Simulation summary

formula	space group	case	method	remark	result
amorphous In-Ga-Zn oxide (In:Ga:Zn = 1:1:4)	-	Zn atom (bonded to 4 O; 2.12 Å from the defect) at an O vacancy holding two H (charge 0; as two H on metals; the missing O was bonded to 4 Zn; nearest metals Zn at 1.9 Å, Zn at 2.0 Å, Zn at 2.1 Å, Zn at 2.1 Å and Zn at 3.7 Å)	DFT (r2SCAN)	not checked against measurements; a learned potential made the glass; includes a lasting rearrangement of the glass; with the core hole its sign may differ	initial-state chemical shift of the Zn 1s binding energy from its mean in the defect-free film -0.06 eV; change in the atom's initial-state Zn 1s binding energy on introducing the defect 0.22 eV
a-Ga₂O₃	-	Ga atom (bonded to 5 O; 3.90 Å from the defect) at an O vacancy (charge 0; the missing O was bonded to 2 Ga; nearest metals Ga at 1.3 Å, Ga at 1.6 Å, Ga at 3.0 Å, Ga at 3.5 Å and Ga at 3.7 Å)	DFT (r2SCAN)	such values missed their lab check; a learned potential made the glass; includes a lasting rearrangement of the glass	⁷¹Ga C_Q -18.9 MHz; η_Q 0.09
diamond cubic Si	Fd-3m	interstitial Os, charge +1, spin 1/2, about D2d symmetry, nucleus: Si with 4 Si at 2.36 to 2.40 Å and 1 Os at 2.71 Å, 2.71 Å from the atom with the most spin, mean of 4 alike	hybrid DFT (HSE06)	sensitive to the k-mesh	Voronoi atomic spin population ρ -0.001 electrons; PAW-sphere s spin population of the atom -0.001 electrons; N_p↑ − N_p↓ in the atom's PAW sphere -0.004 electrons; N_d↑ − N_d↓ in the atom's PAW sphere 0.002 electrons
the gas-phase reaction Sn(OiPr)4 + H2S → Sn(OiPr)3(SH) + iPrOH	-	-	transition-state theory on PBE0-D3(BJ)	not checked against measurements; the barrier from the reactants' complex may be much higher	base-10 logarithm of the per-molecule reaction rate in s⁻¹ at 200 °C and p(co-reactant) = 100 Pa 3.4; base-10 logarithm of the per-molecule reaction rate in s⁻¹ at 300 °C and p(co-reactant) = 100 Pa 3.3; base-10 logarithm of the per-molecule reaction rate in s⁻¹ at 400 °C and p(co-reactant) = 100 Pa 3.3